Relaxed structures from a DFT study of the aqueous cleavage of the Al-O bond of AlCl2(H2O)-OAl(OH)2(H2O) (a cluster model of Al2O3) by HF; 3 further explicit waters

They can include metastable forms and fragments. Learned potentials proposed many of the starting structures.

The reactants' complex (2 Al, 2 Cl, 1 F, 13 H and 8 O atoms, singlet), relaxed in B3LYP-D4 in a continuum of water:
26
pbc="F F F"
O -0.988 0.4 -2.744
Al -0.849 -0.237 -1.155
O -2.156 -1.267 -0.532
O 0.642 -1.277 -1.157
O -0.616 0.961 0.162
Al 0.78 2.051 0.47
O 1.7 2.257 -0.993
Cl 0 3.892 1.292
Cl 2.067 1.067 1.919
F -1.879 -2.168 1.626
O 2.696 -0.011 -2.019
O 0.883 -2.088 1.314
O -2.008 0.484 2.296
H -1.658 1.069 -2.939
H -2.61 -1.874 -1.136
H 0.827 -1.663 -0.237
H 1.508 -0.848 -1.503
H 1.313 2.778 -1.711
H -1.191 0.796 0.99
H -2.04 -1.786 0.604
H 2.423 0.876 -1.654
H 3.528 -0.233 -1.573
H -0.066 -2.159 1.559
H 1.192 -1.272 1.746
H -1.999 -0.497 2.299
H -1.5 0.749 3.079

The products' complex (2 Al, 2 Cl, 1 F, 13 H and 8 O atoms, singlet), relaxed in B3LYP-D4 in a continuum of water:
26
pbc="F F F"
O -0.66 0.933 1.016
Al 0.13 1.298 -0.588
O 1.747 1.878 -0.366
O 0.347 -0.389 -1.292
O -0.911 2.252 -1.573
Al -3.441 -0.72 -0.803
O -3.029 0.011 0.732
Cl -5.063 -2.136 -0.661
Cl -3.903 0.786 -2.303
F -2.03 -1.547 -1.329
O 2.063 -1.72 0.109
O 3.861 0.232 -0.081
O 0.644 -0.89 2.334
H -0.158 0.264 1.592
H 1.9 2.803 -0.129
H -0.498 -0.898 -1.383
H -1.808 1.941 -1.766
H 1.21 -1.286 1.63
H -3.707 0.502 1.218
H 2.853 -1.11 0.06
H 4.314 0.444 0.75
H 2.366 -2.604 -0.149
H 1.01 -0.992 -0.806
H 3.134 0.906 -0.164
H -1.629 0.597 0.95
H 1.26 -0.554 3.003

An intermediate (2 Al, 2 Cl, 1 F, 13 H and 8 O atoms, singlet), relaxed in B3LYP-D4 in a continuum of water:
26
pbc="F F F"
O -2.033 -0.892 0.728
Al -0.322 -0.771 1.047
O 0.449 -1.599 -0.374
O 0.378 -1.523 2.438
O 0.216 0.956 0.986
Al 1.612 1.735 1.775
O -1.089 2.326 -0.765
Cl 1.268 1.928 3.893
Cl 1.964 3.645 0.849
F 2.971 0.729 1.531
O -2.6 0.233 -1.621
O -0.63 -1.288 -2.704
O 3.012 -1.199 -0.425
H -2.649 -0.663 1.437
H 0.04 -1.512 -1.304
H 0.276 -1.109 3.305
H -1.69 1.662 -1.188
H -0.507 2.639 -1.474
H -0.285 1.522 0.293
H 3.104 -0.528 0.284
H -3.539 0.259 -1.858
H -2.536 -0.212 -0.73
H 1.457 -1.503 -0.447
H -0.966 -2.115 -3.082
H 3.534 -1.96 -0.13
H -1.433 -0.759 -2.465

An intermediate (2 Al, 2 Cl, 1 F, 13 H and 8 O atoms, singlet), relaxed in B3LYP-D4 in a continuum of water:
26
pbc="F F F"
O 1.432 -0.236 0.839
Al 0.694 0.92 -0.556
O 2.144 1.957 -0.676
O 1.346 -0.307 -1.962
O -0.863 -0.108 -0.59
Al -1.268 -1.961 -0.282
O -0.563 -1.77 1.367
Cl -1.692 -4.236 0.114
Cl -3.417 -1.505 -0.697
F -0.191 -2.379 -1.606
O -0.135 2.066 -1.953
O -1.429 0.501 2.564
O -0.163 2.003 0.828
H 2.248 -0.713 0.619
H 2.763 1.903 0.063
H 2.299 -0.485 -1.992
H -1.679 0.411 -0.629
H 0.407 2.653 1.267
H -0.506 -2.58 1.893
H -0.659 1.639 -2.65
H -1.072 0.547 3.464
H 0.473 2.681 -2.398
H 0.872 -1.179 -1.953
H -1.149 -0.387 2.213
H 0.757 -0.922 1.161
H -0.65 1.49 1.55

The products' complex (2 Al, 2 Cl, 1 F, 13 H and 8 O atoms, singlet), relaxed in B3LYP-D4 in a continuum of water:
26
pbc="F F F"
O -0.407 1.788 -0.706
Al 1.358 1.589 -0.5
O 1.81 0.403 0.763
O 1.274 0.147 -1.835
O 2.589 2.487 -1.38
Al -1.249 -1.961 0.181
O 0.526 -1.775 0.892
Cl -0.999 -4.212 -0.245
Cl -2.074 -2.306 2.343
F -0.65 -1.482 -1.43
O 1.376 3.137 0.811
O -1.702 -0.096 0.442
O -3.091 -2.126 -0.582
H 0.641 -2.115 1.793
H 1.958 0.747 1.655
H 0.54 -0.52 -1.7
H 2.907 2.098 -2.204
H -3.469 -3.022 -0.578
H 1.038 -0.87 0.843
H 0.885 3.035 1.643
H -1.847 0.173 1.363
H 2.245 3.498 1.051
H 2.09 -0.36 -1.971
H -1.186 0.66 -0.031
H -0.791 2.617 -0.391
H -3.774 -1.534 -0.226

The reactants' complex (2 Al, 2 Cl, 1 F, 13 H and 8 O atoms, singlet), relaxed in B3LYP-D4 in a continuum of water:
26
pbc="F F F"
O -0.488 -2.582 1.194
Al 0.739 -1.368 0.76
O 1.945 -0.993 1.962
O 1.466 -1.685 -0.805
O -0.31 0.063 0.475
Al -0.841 1.203 -0.937
O 0.206 0.098 -2.153
Cl -1.453 2.528 -2.685
Cl -2.064 2.41 0.645
F -2.596 -2.168 0.2
O -2.36 0.006 -1.282
O 2.317 1.7 1.425
O 0.769 2.235 -0.633
H -0.265 -3.52 1.275
H 1.746 -1.145 2.896
H 2.429 -1.669 -0.889
H -0.275 -0.288 -2.901
H 0.764 -0.644 -1.734
H -0.749 0.391 1.277
H -1.649 -2.396 0.662
H -2.462 -0.794 -0.698
H -3.24 0.403 -1.381
H 2.078 2.222 2.206
H 2.215 0.753 1.703
H 0.745 3.196 -0.764
H 1.333 2.043 0.184

An intermediate (2 Al, 2 Cl, 1 F, 13 H and 8 O atoms, singlet), relaxed in B3LYP-D4 in a continuum of water:
26
pbc="F F F"
O -2.055 -1.013 0.512
Al -0.285 -0.975 1.007
O 0.512 -1.692 -0.481
O -0.02 -1.982 2.383
O 0.163 0.671 1.173
Al 1.639 1.528 0.971
O -1.827 2.412 0.457
Cl 1.798 3.2 2.344
Cl 1.845 2.288 -1.076
F 3.013 0.523 1.222
O -2.518 0.624 -1.384
O -0.041 -0.09 -2.455
O 3.092 -1.816 -0.171
H -2.545 -1.852 0.494
H 0.335 -1.136 -1.316
H -0.179 -2.933 2.319
H -3.394 0.72 -1.79
H -1.37 3.223 0.187
H -1.106 1.805 0.775
H 3.194 -1.01 0.381
H -2.36 1.435 -0.822
H -2.352 -0.432 -0.282
H 1.518 -1.814 -0.404
H 0.518 0.676 -2.226
H 3.376 -2.552 0.394
H -0.952 0.193 -2.211

An intermediate (2 Al, 2 Cl, 1 F, 13 H and 8 O atoms, singlet), relaxed in B3LYP-D4 in a continuum of water:
26
pbc="F F F"
O -1.638 -0.143 -0.997
Al -0.68 -1.111 0.306
O 0.372 -1.882 -1.191
O -1.334 -2.689 0.73
O 0.708 -0.321 0.95
Al 1.535 1.157 0.996
O -0.369 0.803 -3.037
Cl 2.308 1.558 3.013
Cl 0.316 2.867 0.4
F 2.901 1.164 -0.058
O -1.907 -0.283 1.611
O 2.094 -0.15 -2.291
O -0.902 0.889 3.773
H -2.254 0.532 -0.67
H -0.096 -2.343 -1.905
H -0.994 -3.447 0.238
H -1.509 0.163 2.418
H -0.406 1.771 -3.062
H 2.794 -0.437 -2.897
H 0.045 1.1 3.669
H -2.662 -0.808 1.917
H -1.157 0.241 -1.812
H 1.05 -1.291 -1.622
H 2.536 0.336 -1.56
H -1.327 1.745 3.939
H 0.576 0.578 -2.858
